DFT results

compound	system	functional	remark	length of the shortest zirconium–oxygen bond [Å]	maximum bond distance r_max(Zr–O) [Å]
hydroxylated m-ZrO2(-111) slab with 4.5 bridge-bonded OH per nm² of surface	surface Zr atom (bonded to 8 O; 1.6 Å below the adsorbate-free surface's top heavy atom) beside reacted acetylacetone (enol) (split into C5H7O2 (on Zr) and H (on O)), adsorption density 0.75 nm⁻²	r2SCAN+rVV10	other products may be lower	2.09	2.58